Computed values

- hydroxylated monoclinic HfO2(-111), with 2.3 terminal OH and 2.3 bridging OH per nm², C atom (bonded to N and 3 C; one of 2 alike) of intact adsorbed Mo(NtBu)2(NMe2)2, coverage 0.57 per nm²: PBEsol ΔSCF on r²SCAN+rVV10 geometries (remark: its lab check passed, but had no case like this) C 1s binding energy (referenced to the vacuum level of the adsorbate-free surface, calibrated to one measured line) 291.02 eV